Calculated properties

Within HSE06+D3(BJ), a neutral Sb vacancy (VSb) (site 4 of 5) in InSb5Te9 [P3m1] (relative to the pure elements, supercell of 45 atoms) (remark: doubtful: it includes the strain energy of another functional's geometry) is found to have a formation energy of 2.43 eV. Within HSE06, a neutral Mo antisite on the Ti site (MoTi) (next to 4 Mo, 6 Si and 2 Ti) in MoSi4TaTi2 [Pmm2] (relative to the pure elements, supercell of 32 atoms) (remark: doubtful: it includes the strain energy of another functional's geometry) is found to have a formation energy of 1.08 eV. A neutral Te vacancy (VTe) (site 3 of 3) in Hg3MgTe4 [Pmn2_1] (relative to the pure elements, supercell of 32 atoms) was studied in rev-vdW-DF2 (remark: doubtful: it includes the strain energy of another functional's geometry), where its formation energy equals 1.09 eV. Within r²SCAN+rVV10, a neutral Te antisite on the Ti site (TeTi) in MoTe4Ti [P-6m2] (relative to the pure elements, supercell of 24 atoms) is found to have a formation energy of 3.35 eV. A neutral P antisite on the Se site (PSe) (site 4 of 4) in KPSe5Ti [P-1] (relative to the pure elements, supercell of 32 atoms) was studied in MACE-MPA-0 (machine-learned potential), where its formation energy equals 1.16 eV. Within HSE06, a neutral Hf vacancy (VHf) in Hf3N4Sc [Pm-3m] (relative to the pure elements, supercell of 32 atoms) (remark: doubtful: it includes the strain energy of another functional's geometry) is found to have a formation energy of 2.63 eV. Within PET-OMat-S (machine-learned potential), a neutral Al-on-Cr antisite in AgCr4AlS8 [F-43m] (28-atom cell, from the pure elements) (remark: not the ground state) is found to have a formation energy of -0.74 eV. A neutral Cu antisite on the Pt site (CuPt) (next to 4 Hf and 8 Pt) in CuHfPt6 [P4/mmm] (relative to the pure elements, supercell of 32 atoms) was studied in r²SCAN+SOC, where its formation energy equals 0.50 eV. A neutral Nb vacancy in Nb2WMo [P4/mmm] (32-atom cell, from the pure elements) was studied in HSE06 (remark: doubtful: it includes the strain energy of another functional's geometry), where its formation energy equals 5.43 eV. Neutral B in an interstitial position (B_i) in CrNi3Te4 [P-43m] (relative to the pure elements, supercell of 32 atoms) was studied in BEEF-vdW (remark: doubtful: it includes the strain energy of another functional's geometry), where its formation energy equals 1.04 eV. Within OFR2, a neutral Ni vacancy (VNi) in Mo3Ni [Pm-3n] (32-atom simulation cell, Mo-rich chemical potentials) (remark: doubtful: it includes the strain energy of another functional's geometry) is found to have a formation energy of 2.94 eV. Within r²SCAN, a neutral Hf vacancy in Y2HfN3 [I4/mmm] (30-atom cell, from the pure elements) is found to have a formation energy of 2.90 eV. A neutral N vacancy (next to 2 Li, 2 Nb and 2 Sc) in LiSc2NbN4 [Fmm2] (32-atom cell, from the pure elements) was studied in PET-OMat-S (machine-learned potential), where its formation energy equals 1.93 eV. A neutral Al self-interstitial (Al_i) in AlNi6Te2 [Cm] (relative to the pure elements, supercell of 36 atoms) was studied in HSE06 (remark: doubtful: it includes the strain energy of another functional's geometry), where its formation energy equals 0.01 eV. A neutral Si antisite on the Te site (SiTe) (next to 2 Cu and 2 Si) in Cu2SiTe3 [Cm] (relative to the pure elements, supercell of 30 atoms) was studied in PET-OMat-S (machine-learned potential), where its formation energy equals 1.00 eV. A neutral Pt vacancy (next to 7 Ag and 5 Pt) in Pt7Ag5 [P2/m] (24-atom cell, Pt-rich) was studied in PBEsol, where its formation energy equals 1.02 eV. A neutral Se self-interstitial (Se_i) in S3SeVW [P3m1] (relative to the pure elements, supercell of 36 atoms) was studied in rVV10, where its formation energy equals 1.98 eV. A neutral Ru vacancy (VRu) in FeNbRu2 [Fm-3m] (relative to the pure elements, supercell of 32 atoms) was studied in SCAN+rVV10 (remark: doubtful: it includes the strain energy of another functional's geometry), where its formation energy equals 2.32 eV. Within r²SCAN+SOC, a neutral Ga vacancy (VGa) (next to 2 As and 2 Sb) in As3Ga3InSb [Amm2] (relative to the pure elements, supercell of 32 atoms) (remark: doubtful: it includes the strain energy of another functional's geometry) is found to have a formation energy of 2.73 eV. Within mBEEF, a neutral Se vacancy (VSe) (next to 2 Hg and 2 Zn) in HgSeTeZn [P1] (relative to the pure elements, supercell of 32 atoms) (remark: doubtful: it includes the strain energy of another functional's geometry) is found to have a formation energy of 2.02 eV. A neutral P antisite on the As site (PAs) in AsNiPZr2 [P6_3/mmc] (relative to the pure elements, supercell of 30 atoms) was studied in r²SCAN+rVV10, where its formation energy equals -0.59 eV. A neutral Ga vacancy (Vac_Ga) (next to 2 Ga and 10 V) in Ga3V5 [I-4m2] (32-atom simulation cell, V-rich chemical potentials) was studied in PET-OMAD-S (machine-learned potential), where its formation energy equals 2.17 eV. Within mBEEF, a neutral Mn antisite on the vanadium site (Mn_V) (next to 1 Cr, 4 Mn and 9 V) in CrMnV4 [P4/mmm] (relative to the pure elements, supercell of 24 atoms) (remark: doubtful: it includes the strain energy of another functional's geometry) is found to have a formation energy of 0.64 eV. A neutral Ti vacancy (VTi) (next to 4 Ge, 6 Si and 4 Ta) in Ge3Si5Ta2Ti2 [C2] (relative to the pure elements, supercell of 24 atoms) was studied in WC (remark: doubtful: it includes the strain energy of another functional's geometry), where its formation energy equals 3.49 eV.